orthorhombic O in Fmmm, No. 69; r2SCAN+rVV10; heat of formation: -0.09 eV atom⁻¹
monoclinic La2PdCu in P2_1/m, No. 11; DFT (r2SCAN); heat of formation: -0.49 eV atom⁻¹
NaScVBr6 in P-31c; r2SCAN+U+rVV10; heat of formation: -1.66 eV atom⁻¹
tetragonal FeRuRh2 in P4/mmm, No. 123; DFT (r2SCAN); heat of formation: -0.03 eV atom⁻¹
tetragonal Sr2Ir4ZnGa3 in P-4m2, No. 115; DFT (r2SCAN); heat of formation: -0.56 eV atom⁻¹
rhombohedral BiMnSe2 in R-3m, No. 166; r2SCAN+rVV10; heat of formation: -0.53 eV atom⁻¹
monoclinic Ca3GaSn3 in C2/m, No. 12; DFT (r2SCAN); heat of formation: -0.64 eV atom⁻¹
CaBe2Ge2-type LaPt2Ge2; DFT (r2SCAN); heat of formation: -1.03 eV atom⁻¹